Simulation summary

- Ni₃Sn (space group Pmmn, #59), with the a axis shorter than b: RPBE (remark: not checked against measurements) ballistic-limit conductance per cross-sectional area, current crossing the (111) plane 0.721 ×10¹⁵ S/m², ballistic conductance per area, mean over all planes 0.710 ×10¹⁵ S/m²
- Li₂CuP (space group P6₃/mmc, #194), r2SCAN structure: DFT (PBEsol) ballistic-limit conductance per cross-sectional area, current crossing the (0001) plane 0.0882 ×10¹⁵ S/m², ballistic-limit conductance per cross-sectional area, current crossing the (10-10) plane 0.218 ×10¹⁵ S/m², ballistic-limit conductance per cross-sectional area, current crossing the (11-20) plane 0.219 ×10¹⁵ S/m², ballistic-limit conductance per cross-sectional area, current crossing the (10-11) plane 0.205 ×10¹⁵ S/m²
- Sc₃Ni₄Ge₄ (space group Immm, #71), r2SCAN structure, axes a < b < c: DFT (PBEsol) ballistic-limit conductance per cross-sectional area, current crossing the (001) plane 0.337 ×10¹⁵ S/m², ballistic-limit conductance per cross-sectional area, current crossing the (100) plane 0.416 ×10¹⁵ S/m², ballistic-limit conductance per cross-sectional area, current crossing the (010) plane 0.276 ×10¹⁵ S/m², ballistic-limit conductance per cross-sectional area, current crossing the (110) plane 0.386 ×10¹⁵ S/m², ballistic-limit conductance per cross-sectional area, current crossing the (101) plane 0.410 ×10¹⁵ S/m², ballistic-limit conductance per cross-sectional area, current crossing the (011) plane 0.297 ×10¹⁵ S/m²
- LaPd₂Al₃ (space group P6/mmm, #191), r2SCAN structure: r2SCAN meta-GGA ballistic-limit conductance per cross-sectional area, current crossing the (0001) plane 0.462 ×10¹⁵ S/m², ballistic-limit conductance per cross-sectional area, current crossing the (10-10) plane 0.650 ×10¹⁵ S/m², ballistic-limit conductance per cross-sectional area, current crossing the (11-20) plane 0.663 ×10¹⁵ S/m², ballistic-limit conductance per cross-sectional area, current crossing the (10-11) plane 0.622 ×10¹⁵ S/m²
- Lu₃SnC (space group Pm-3m, #221), r2SCAN structure: LAK ballistic-limit conductance per cross-sectional area, current crossing the (001) plane 0.379 ×10¹⁵ S/m², ballistic-limit conductance per cross-sectional area, current crossing the (110) plane 0.338 ×10¹⁵ S/m², ballistic-limit conductance per cross-sectional area, current crossing the (111) plane 0.335 ×10¹⁵ S/m²
- Sc₉Ni₅Ge₈ (space group Immm, #71), r2SCAN structure, axes a < b < c: LAK ballistic-limit conductance per cross-sectional area, current crossing the (111) plane 0.390 ×10¹⁵ S/m²
- CsGa₇ (space group R-3m, #166), r2SCAN structure: HSE06 hybrid DFT ballistic-limit conductance per cross-sectional area, current crossing the (0001) plane 0.0575 ×10¹⁵ S/m², ballistic-limit conductance per cross-sectional area, current crossing the (10-10) plane 0.179 ×10¹⁵ S/m², ballistic-limit conductance per cross-sectional area, current crossing the (11-20) plane 0.179 ×10¹⁵ S/m², ballistic-limit conductance per cross-sectional area, current crossing the (10-11) plane 0.175 ×10¹⁵ S/m²
- Ti₂Ni₂In (space group P4₂/mnm, #136), r2SCAN structure: HSE06 hybrid DFT ballistic-limit conductance per cross-sectional area, current crossing the (001) plane 0.662 ×10¹⁵ S/m², ballistic-limit conductance per cross-sectional area, current crossing the (100) plane 0.324 ×10¹⁵ S/m², ballistic-limit conductance per cross-sectional area, current crossing the (110) plane 0.301 ×10¹⁵ S/m², ballistic-limit conductance per cross-sectional area, current crossing the (101) plane 0.552 ×10¹⁵ S/m², ballistic-limit conductance per cross-sectional area, current crossing the (111) plane 0.499 ×10¹⁵ S/m²
- MoPt (space group Pmma, #51): RPBE (remark: not checked against measurements) ballistic-limit conductance per cross-sectional area, current crossing the (111) plane 0.872 ×10¹⁵ S/m², ballistic conductance per area, mean over all planes 0.788 ×10¹⁵ S/m²
- L12 MgAg3 (space group Pm-3m): DFT (PBEsol) (remark: not checked against measurements) ballistic-limit conductance per cross-sectional area, current crossing the (001) plane 0.837 ×10¹⁵ S/m², ballistic-limit conductance per cross-sectional area, current crossing the (110) plane 0.902 ×10¹⁵ S/m², ballistic-limit conductance per cross-sectional area, current crossing the (111) plane 0.882 ×10¹⁵ S/m², ballistic conductance per area, mean over all planes 0.875 ×10¹⁵ S/m²
- Ag₅Pb₂O₆ (space group P-31m, #162), r2SCAN structure: r2SCAN+SOC ballistic-limit conductance per cross-sectional area, current crossing the (0001) plane 0.125 ×10¹⁵ S/m², ballistic-limit conductance per cross-sectional area, current crossing the (10-10) plane 0.170 ×10¹⁵ S/m², ballistic-limit conductance per cross-sectional area, current crossing the (11-20) plane 0.169 ×10¹⁵ S/m², ballistic-limit conductance per cross-sectional area, current crossing the (10-11) plane 0.145 ×10¹⁵ S/m²
- LiPdIn₂ (space group Fm-3m, #225), r2SCAN structure: HSE06 hybrid DFT ballistic-limit conductance per cross-sectional area, current crossing the (001) plane 0.589 ×10¹⁵ S/m², ballistic-limit conductance per cross-sectional area, current crossing the (110) plane 0.601 ×10¹⁵ S/m², ballistic-limit conductance per cross-sectional area, current crossing the (111) plane 0.628 ×10¹⁵ S/m²
- NbNiB₂ (space group Pnma, #62), r2SCAN structure, axes b < a < c: HSE06 hybrid DFT ballistic-limit conductance per cross-sectional area, current crossing the (111) plane 0.333 ×10¹⁵ S/m²
- NiSi₂ (nickel disilicide) (space group Fm-3m, #225): TASK (remark: not checked against measurements) ballistic-limit conductance per cross-sectional area, current crossing the (001) plane 0.455 ×10¹⁵ S/m², ballistic-limit conductance per cross-sectional area, current crossing the (110) plane 0.483 ×10¹⁵ S/m², ballistic-limit conductance per cross-sectional area, current crossing the (111) plane 0.513 ×10¹⁵ S/m², ballistic conductance per area, mean over all planes 0.487 ×10¹⁵ S/m²
- Y₃ReB₇ (space group Cmcm, #63), r2SCAN structure, axes a < c < b: DFT (PBEsol) ballistic-limit conductance per cross-sectional area, current crossing the (111) plane 0.233 ×10¹⁵ S/m²
- Lu5Ni2In4 (space group Pbam), r2SCAN structure, axes c < a < b: r2SCAN meta-GGA ballistic-limit conductance per cross-sectional area, current crossing the (001) plane 0.469 ×10¹⁵ S/m², ballistic-limit conductance per cross-sectional area, current crossing the (100) plane 0.289 ×10¹⁵ S/m², ballistic-limit conductance per cross-sectional area, current crossing the (010) plane 0.205 ×10¹⁵ S/m², ballistic-limit conductance per cross-sectional area, current crossing the (110) plane 0.283 ×10¹⁵ S/m², ballistic-limit conductance per cross-sectional area, current crossing the (101) plane 0.476 ×10¹⁵ S/m², ballistic-limit conductance per cross-sectional area, current crossing the (011) plane 0.469 ×10¹⁵ S/m²
- Lu₄Ru₇Ge₆ (space group Im-3m, #229), r2SCAN structure: r2SCAN+SOC ballistic-limit conductance per cross-sectional area, current crossing the (001) plane 0.255 ×10¹⁵ S/m², ballistic-limit conductance per cross-sectional area, current crossing the (110) plane 0.260 ×10¹⁵ S/m², ballistic-limit conductance per cross-sectional area, current crossing the (111) plane 0.262 ×10¹⁵ S/m²
- NiAs-type rhodium monotelluride, r2SCAN structure: r2SCAN meta-GGA ballistic-limit conductance per cross-sectional area, current crossing the (0001) plane 0.903 ×10¹⁵ S/m², ballistic-limit conductance per cross-sectional area, current crossing the (10-10) plane 0.654 ×10¹⁵ S/m², ballistic-limit conductance per cross-sectional area, current crossing the (11-20) plane 0.669 ×10¹⁵ S/m², ballistic-limit conductance per cross-sectional area, current crossing the (10-11) plane 0.708 ×10¹⁵ S/m²
- YRuSi (space group Pnma, #62), r2SCAN structure, axes b < a < c: HSE06 hybrid DFT ballistic-limit conductance per cross-sectional area, current crossing the (001) plane 0.396 ×10¹⁵ S/m², ballistic-limit conductance per cross-sectional area, current crossing the (100) plane 0.285 ×10¹⁵ S/m², ballistic-limit conductance per cross-sectional area, current crossing the (010) plane 0.489 ×10¹⁵ S/m², ballistic-limit conductance per cross-sectional area, current crossing the (110) plane 0.449 ×10¹⁵ S/m², ballistic-limit conductance per cross-sectional area, current crossing the (101) plane 0.344 ×10¹⁵ S/m², ballistic-limit conductance per cross-sectional area, current crossing the (011) plane 0.483 ×10¹⁵ S/m²
- EuGe2-type calcium disilicide (space group P-3m1, #164), r2SCAN structure: HSE06 hybrid DFT ballistic-limit conductance per cross-sectional area, current crossing the (0001) plane 0.132 ×10¹⁵ S/m², ballistic-limit conductance per cross-sectional area, current crossing the (10-10) plane 0.193 ×10¹⁵ S/m², ballistic-limit conductance per cross-sectional area, current crossing the (11-20) plane 0.192 ×10¹⁵ S/m², ballistic-limit conductance per cross-sectional area, current crossing the (10-11) plane 0.181 ×10¹⁵ S/m²
- MgNi₆Si₆ (space group P6/mmm, #191), r2SCAN structure: HSE06 hybrid DFT ballistic-limit conductance per cross-sectional area, current crossing the (0001) plane 0.700 ×10¹⁵ S/m², ballistic-limit conductance per cross-sectional area, current crossing the (10-10) plane 0.356 ×10¹⁵ S/m², ballistic-limit conductance per cross-sectional area, current crossing the (11-20) plane 0.361 ×10¹⁵ S/m², ballistic-limit conductance per cross-sectional area, current crossing the (10-11) plane 0.489 ×10¹⁵ S/m²
- HfRh (space group Pm-3m), r2SCAN structure: r2SCAN+SOC (remark: the lattice has imaginary phonons at 295 K in one or more functionals) ballistic-limit conductance per cross-sectional area, current crossing the (001) plane 1.09 ×10¹⁵ S/m², ballistic-limit conductance per cross-sectional area, current crossing the (110) plane 1.19 ×10¹⁵ S/m², ballistic-limit conductance per cross-sectional area, current crossing the (111) plane 1.24 ×10¹⁵ S/m²
- NbRh (space group P4/mmm, #123), r2SCAN structure: DFT (PBEsol) (remark: the lattice has imaginary phonons at 295 K in one or more functionals) ballistic-limit conductance per cross-sectional area, current crossing the (001) plane 1.18 ×10¹⁵ S/m², ballistic-limit conductance per cross-sectional area, current crossing the (100) plane 1.20 ×10¹⁵ S/m², ballistic-limit conductance per cross-sectional area, current crossing the (110) plane 1.29 ×10¹⁵ S/m², ballistic-limit conductance per cross-sectional area, current crossing the (101) plane 1.32 ×10¹⁵ S/m², ballistic-limit conductance per cross-sectional area, current crossing the (111) plane 1.34 ×10¹⁵ S/m²
- B2 LuZn (space group Pm-3m), r2SCAN structure: DFT (PBEsol) ballistic-limit conductance per cross-sectional area, current crossing the (001) plane 0.678 ×10¹⁵ S/m², ballistic-limit conductance per cross-sectional area, current crossing the (110) plane 0.736 ×10¹⁵ S/m², ballistic-limit conductance per cross-sectional area, current crossing the (111) plane 0.724 ×10¹⁵ S/m²
- La2B3Br (space group P-6m2), r2SCAN structure: r2SCAN meta-GGA ballistic-limit conductance per cross-sectional area, current crossing the (0001) plane 0.167 ×10¹⁵ S/m², ballistic-limit conductance per cross-sectional area, current crossing the (10-10) plane 0.183 ×10¹⁵ S/m², ballistic-limit conductance per cross-sectional area, current crossing the (11-20) plane 0.181 ×10¹⁵ S/m², ballistic-limit conductance per cross-sectional area, current crossing the (10-11) plane 0.187 ×10¹⁵ S/m²
- Cr3Si-type Nb₃Rh, r2SCAN structure: LAK ballistic-limit conductance per cross-sectional area, current crossing the (001) plane 0.472 ×10¹⁵ S/m², ballistic-limit conductance per cross-sectional area, current crossing the (110) plane 0.487 ×10¹⁵ S/m², ballistic-limit conductance per cross-sectional area, current crossing the (111) plane 0.511 ×10¹⁵ S/m²
- LaAu₂Si₂ (space group I4/mmm, #139), r2SCAN structure: DFT (PBEsol) ballistic-limit conductance per cross-sectional area, current crossing the (001) plane 0.441 ×10¹⁵ S/m², ballistic-limit conductance per cross-sectional area, current crossing the (100) plane 0.429 ×10¹⁵ S/m², ballistic-limit conductance per cross-sectional area, current crossing the (110) plane 0.423 ×10¹⁵ S/m², ballistic-limit conductance per cross-sectional area, current crossing the (101) plane 0.434 ×10¹⁵ S/m², ballistic-limit conductance per cross-sectional area, current crossing the (111) plane 0.428 ×10¹⁵ S/m²
- B33 ZrNi (space group Cmcm, #63), r2SCAN structure, axes a < c < b: HSE06 hybrid DFT (remark: the lattice has imaginary phonons at 295 K in one or more functionals) ballistic-limit conductance per cross-sectional area, current crossing the (111) plane 0.481 ×10¹⁵ S/m²
- ZrPd₂ (space group I4/mmm, #139), r2SCAN structure: HSE06 hybrid DFT (remark: the lattice has imaginary phonons at 295 K in one or more functionals) ballistic-limit conductance per cross-sectional area, current crossing the (001) plane 0.429 ×10¹⁵ S/m², ballistic-limit conductance per cross-sectional area, current crossing the (100) plane 0.649 ×10¹⁵ S/m², ballistic-limit conductance per cross-sectional area, current crossing the (110) plane 0.649 ×10¹⁵ S/m², ballistic-limit conductance per cross-sectional area, current crossing the (101) plane 0.618 ×10¹⁵ S/m², ballistic-limit conductance per cross-sectional area, current crossing the (111) plane 0.635 ×10¹⁵ S/m²
- CaRh₂B₂ (space group Fddd, #70), r2SCAN structure, axes a < b < c: LAK ballistic-limit conductance per cross-sectional area, current crossing the (001) plane 0.120 ×10¹⁵ S/m², ballistic-limit conductance per cross-sectional area, current crossing the (100) plane 0.190 ×10¹⁵ S/m², ballistic-limit conductance per cross-sectional area, current crossing the (010) plane 0.205 ×10¹⁵ S/m², ballistic-limit conductance per cross-sectional area, current crossing the (110) plane 0.197 ×10¹⁵ S/m², ballistic-limit conductance per cross-sectional area, current crossing the (101) plane 0.191 ×10¹⁵ S/m², ballistic-limit conductance per cross-sectional area, current crossing the (011) plane 0.184 ×10¹⁵ S/m²
- γ-titanium monoaluminide (space group P4/mmm, #123): RPBE (remark: not checked against measurements) ballistic-limit conductance per cross-sectional area, current crossing the (001) plane 0.711 ×10¹⁵ S/m², ballistic-limit conductance per cross-sectional area, current crossing the (100) plane 0.837 ×10¹⁵ S/m², ballistic-limit conductance per cross-sectional area, current crossing the (110) plane 0.845 ×10¹⁵ S/m², ballistic-limit conductance per cross-sectional area, current crossing the (101) plane 0.837 ×10¹⁵ S/m², ballistic-limit conductance per cross-sectional area, current crossing the (111) plane 0.845 ×10¹⁵ S/m², ballistic conductance per area, mean over all planes 0.825 ×10¹⁵ S/m²
- PdAsS (space group P2₁3, #198), r2SCAN structure: r2SCAN+SOC ballistic-limit conductance per cross-sectional area, current crossing the (001) plane 0.326 ×10¹⁵ S/m², ballistic-limit conductance per cross-sectional area, current crossing the (110) plane 0.342 ×10¹⁵ S/m², ballistic-limit conductance per cross-sectional area, current crossing the (111) plane 0.359 ×10¹⁵ S/m²